formula, method, remark, "radius of the largest interstitial hole, to the nearest nucleus [Å]"
the Σ5 (210)[001] symmetric tilt grain boundary in fcc Ir, DFT (r2SCAN), -, 2.25
Σ59 (553)[1-10] symmetric tilt grain boundary in diamond-cubic Ge, DFT (r2SCAN), may depend on the cell's size, 2.81
the Σ81 (778)[1-10] symmetric tilt grain boundary in bcc Ta, DFT (r2SCAN), a lower structure may exist; may depend on the cell's size, 2.15
Σ13 (320)[001] symmetric tilt grain boundary in L12 Al3Sc, DFT (r2SCAN), a lower structure may exist, 2.33